{"formula": "gas-phase reaction TaCl4(NMe2) → TaCl4 + NMe2", "xc": "a collision-limit estimate on PBE0-D3(BJ)", "remark": "not checked against measurements", "log10 of an upper bound on the high-pressure rate constant in s⁻¹ (200 °C)": -13.4, "log10 of an upper bound on the high-pressure rate constant in s⁻¹ (300 °C)": -7.7, "log10 of an upper bound on the high-pressure rate constant in s⁻¹ (400 °C)": -3.8}
{"formula": "an antiparallel bilayer of HfSe2 on GaSe in AbbA BaC stacking", "case": "sites lettered from the bottom, anions in capitals, strained to a common lattice", "xc": "optB86b-vdW", "remark": "not checked against measurements", "valence band maximum relative to the vacuum above [eV]": -5.681, "conduction band minimum relative to the vacuum above [eV]": -5.124}
{"formula": "Si2Cl6 adsorbed on CH3-terminated Si(111), with one CH3 on each top Si atom", "case": "0.87 intact molecules per nm²", "xc": "r²SCAN+rVV10", "net Bader charge on the adsorbate [e]": -0.01, "vacuum level shift on adsorption [eV]": 0.00}
{"formula": "bixbyite In2O3", "sg": "Ia-3", "case": "S on O's site, charge +3, spin 1/2, about C1 symmetry, nucleus: In with 5 O at 2.07 to 2.25 Å and 1 S at 2.63 Å, 2.63 Å from the atom with the most spin", "xc": "PBEsol on HSE06 geometries", "remark": "this charge is never the stable one", "quadrupole coupling eQVzz/h of ¹¹⁵In [MHz]": 216, "net spin on the atom (in its Voronoi cell) [electrons]": 0.001}
{"formula": "H-passivated Al0.25Ga0.75N(0001), except at the reaction site", "case": "reaction Mg(C5H5)2(g) + NH2* → NH(MgC5H5)* + C5H6(g) (exchange with a surface group; the two bonds swap partners) at a surface Ga atom, H on 3 of every 4 surface atoms, including a neighbouring Ga, 1.04 nm² slab cell", "xc": "RPBE//r²SCAN+rVV10", "remark": "not checked against measurements; one random arrangement of the alloy; the surface rearranged as it relaxed", "reaction energy (from the separated reactants to the separated products) [eV]": 0.29, "reaction energy (from the separated reactants to the adsorbed products, before desorption) [eV]": 0.56, "desorption energy of the gaseous product [eV]": -0.26}
{"formula": "a-In-Ga-Zn-O (In:Ga:Zn = 1:2:1) containing an H_i defect", "case": "q = -1, O–H group with O–In = 2.06, 2.17 Å and H···O = 1.76 Å to the next O", "xc": "DFT (r2SCAN)", "remark": "a learned potential made the glass; this method's wavenumbers just missed their lab check", "harmonic O-H stretch wavenumber [cm-1]": 3306, "O-H bond length [Å]": 0.985, "Bader charge of H [e]": 0.60}
{"formula": "bare a-InGaZnO4 surface", "case": "C atom (bonded to O and 2 C) of intact adsorbed hexafluoroacetylacetone (enol), θ = 0.86 nm⁻²", "xc": "PBEsol ΔSCF on r²SCAN+rVV10 geometries", "remark": "not checked against measurements; one small patch, and a learned potential made the glass; at best metastable, as a reacted form is lower; a bond of the surface opens", "core-level C 1s binding-energy shift (relative to C bonded to O and 2 C in gaseous Hhfac, 1.23, 1.43 and 1.54 Å from its heavy neighbours) [eV]": -1.68}
{"formula": "LiNi2Si", "sg": "No. 225", "case": "at the r2SCAN equilibrium geometry", "xc": "PBEsol + Boltzmann transport with a constant mean free path", "remark": "the same calculation in r2SCAN missed its lab check", "ordinary weak-field Hall coefficient at 295 K (negative if electron-like) [×10⁻¹⁰ m³/C]": 0.109}
{"formula": "gaseous TiEtCl", "case": "name: chloro(ethyl)titanium", "xc": "binary-encounter-Bethe (BEB) theory on Hartree-Fock orbitals with an ωB97M-V threshold", "remark": "not checked against measurements; its ionization threshold is unsure; Hartree-Fock's electronic state may differ from DFT's", "electron-impact ionization rate coefficient (Maxwellian electrons, kT = 2 eV) [m³/s]": 5.9e-16, "electron-impact ionization rate coefficient (Maxwellian electrons, kT = 3 eV) [m³/s]": 3.7e-15, "electron-impact ionization rate coefficient (Maxwellian electrons, kT = 5 eV) [m³/s]": 2e-14, "electron-impact ionization rate coefficient (Maxwellian electrons, kT = 10 eV) [m³/s]": 9.6e-14}
{"formula": "4H-SiC", "case": "interstitial C, ground-state configuration in each charge state", "xc": "DFT (r2SCAN)", "remark": "the spin is unsure; not checked against measurements", "lowest principal value of the elastic dipole (positive if it expands the crystal) (charge 0) [eV]": 11.1, "middle principal value of the elastic dipole (positive if it expands the crystal) (charge 0) [eV]": 13.4, "highest principal value of the elastic dipole (positive if it expands the crystal) (charge 0) [eV]": 32.3}
{"formula": "short-circuited CoSi2(001)/Hf0.5Zr0.5O2(001)/CoSi2(001) capacitor with a ferroelectric Pca2_1 film and Si-terminated electrodes", "case": "10 cation planes thick, ordered alloy, fluorite-type CoSi2 strained to fit the film, abrupt single-domain model, polarization counted from cubic fluorite, planes counted from the interface that the polarization points away from", "xc": "r²SCAN+rVV10", "remark": "not checked against measurements; the electrode is strained by up to 5.1%", "out-of-plane polar cation-anion offset in cation plane 8 [Å]": 0.30, "out-of-plane polar cation-anion offset in cation plane 9 [Å]": 0.28}
{"formula": "reaction Mo(EtCp)2* + O* → Mo(cyclo[C(CHCH3)CHCHCHCH])(EtCp)* + OH* on Mo(110)", "xc": "RPBE//rev-vdW-DF2", "remark": "this method puts whole depositions too far uphill", "reaction energy (each species adsorbed separately) [eV]": 0.55}